DFT results

| Compound | Space group | Functional | Atomic volume [Å³ per atom] |
|---|---|---|---|
| orthorhombic La2O2S3Sn | Pnma | r²SCAN+rVV10 | 20.4 |